Pd₅Sn (R32), Au dopant on a Pd site (Au(Pd)) (next to 10 Pd and 2 Sn), 1 in 20 by rev-vdW-DF2 (remark: doubtful: it includes the strain energy of another functional's geometry) -> substitution energy 0.0 eV
pyrite platinum pernitride, Sn dopant on a Pt site (Sn(Pt)), 1 in 8 by PET-OMat-S (machine-learned potential) -> substitution energy 0.4 eV
Hg₄S₂SeTe (I4̄2m), As dopant on a Te site (As(Te)), 1 in 4 by r2SCAN -> substitution energy 1.0 eV
Sr5Pt2Sn (Fmmm), Ni substituting for Pt, 1 in 8 by HSE06 -> substitution energy 2.1 eV
Sn3Ge4Se2Te5 (Cm), Bi substituting for Sn (site 2 of 3), 1 in 9 by SevenNet-l3i5 (machine-learned potential) -> substitution energy 0.0 eV
Ta₃TiVC₅ (R3m), Zr dopant on a Ta site (Zr(Ta)) (site 3 of 3), 1 in 12 by BLYP (remark: doubtful: it includes the strain energy of another functional's geometry) -> substitution energy -0.6 eV
WC-type molybdenum monocarbide, Pd dopant on a Mo site (Pd(Mo)), 1 in 18 by r2SCAN -> substitution energy 3.5 eV
Ta₃MoZn₈ (P3m1), Ga dopant on a Zn site (Ga(Zn)) (site 1 of 4), 1 in 24 by r²SCAN+SOC (remark: doubtful: it includes the strain energy of another functional's geometry) -> substitution energy -0.4 eV